Task: estimate the AFQMC on cohesion (against r2SCAN) result for tetragonal Li2CdGeSe4 [No. 82].
Answer: AFQMC correction to the cohesive energy 0.09 eV per atom

Q: What does AFQMC on cohesion (against r2SCAN) give for MgGa2SnN4 [I-42m]?
A: The AFQMC correction to the cohesive energy is 0.08 eV per atom.

Task: estimate the AFQMC on cohesion (against r2SCAN) result for tetragonal Zr3GeO8 [No. 121].
Answer: AFQMC correction to the cohesive energy 0.11 eV per atom

Task: estimate the AFQMC on cohesion (against r2SCAN) result for LiCa4B3N6 [Im-3m].
Answer: AFQMC correction to the cohesive energy -0.11 eV per atom

Task: estimate the AFQMC on cohesion (against r2SCAN) result for thortveitite-type yttrium disilicate.
Answer: AFQMC correction to the cohesive energy 0.05 eV per atom

Task: estimate the AFQMC on cohesion (against r2SCAN) result for monoclinic aluminum phosphate (AlPO4) [No. 4].
Answer: AFQMC correction to the cohesive energy -0.03 eV per atom

Q: What does AFQMC on cohesion (against r2SCAN) give for tetragonal NaCaYCdF8 [No. 119]?
A: The AFQMC correction to the cohesive energy is -0.03 eV per atom.

Task: estimate the AFQMC on cohesion (against r2SCAN) result for hexagonal NaCaP [No. 189].
Answer: AFQMC correction to the cohesive energy -0.10 eV per atom

Q: What does AFQMC on cohesion (against r2SCAN) give for spinel sodium tungstate?
A: The AFQMC correction to the cohesive energy is 0.02 eV per atom.

Task: estimate the AFQMC on cohesion (against r2SCAN) result for rhombohedral Ca2BiInO6 [No. 146].
Answer: AFQMC correction to the cohesive energy -0.07 eV per atom

Task: estimate the AFQMC on cohesion (against r2SCAN) result for tetragonal CuPN2 [No. 122].
Answer: AFQMC correction to the cohesive energy 0.01 eV per atom

Q: What does AFQMC on cohesion (against r2SCAN) give for tetragonal Ga2SiTe [No. 122]?
A: The AFQMC correction to the cohesive energy is 0.09 eV per atom.

Q: What does AFQMC on cohesion (against r2SCAN) give for YZnPO [R-3m]?
A: The AFQMC correction to the cohesive energy is -0.03 eV per atom.

Task: estimate the AFQMC on cohesion (against r2SCAN) result for tetragonal CuMg2GaS4 [No. 82].
Answer: AFQMC correction to the cohesive energy 0.02 eV per atom

Task: estimate the AFQMC on cohesion (against r2SCAN+rVV10) result for tetragonal LiZn2InSe4 [No. 121].
Answer: AFQMC correction to the cohesive energy -0.10 eV per atom

Q: What does AFQMC on cohesion (against r2SCAN) give for orthorhombic SrSi6N8 [No. 44]?
A: The AFQMC correction to the cohesive energy is 0.06 eV per atom.